Task: estimate the HSE06 result for KBaAs (space group P-62m) (on the lattice of KBaSb).
Answer: calculated band gap 0.85 eV

Q: What does GGA-PBEsol give for In5GaP3As3 (space group Cm) (remark: doubtful: the gap is so narrow that the bands may be crossed or inverted)?
A: The calculated band gap is 0.14 eV.

Q: What does GGA-PBEsol give for Ag2Al (space group Pmmn) (ε_biax = -1.5% in the (001) plane)?
A: The calculated band gap is 0.00 eV.

Q: What does GGA-PBEsol give for Cd6TiO8 (space group Fm-3m)?
A: The calculated band gap is 0.19 eV.